{"formula": "the gas-phase ligand exchange NbH3F2 + SiH4 → NbH4F + SiH3F", "xc": "ωB97X-D3(BJ)", "Nb-H distance (new bond in the first product) [Å]": 1.70, "Nb-H Mayer bond order (new bond in the first product)": 0.95, "Hirshfeld charge on the Nb in the first product [e]": 0.75, "Si-F distance (new bond in the second product) [Å]": 1.61, "Si-F Mayer bond order (new bond in the second product)": 1.06, "Hirshfeld charge on the Si in the second product [e]": 0.43}